compound & system & functional & remark & energy of mixing from SnS2 and SnSe2 as such sheets [meV/atom] \\
\hline
SnSeS & freestanding sheet & rSCAN & doubtful: the cell and its end members may not have kept one structure & 6.716 \\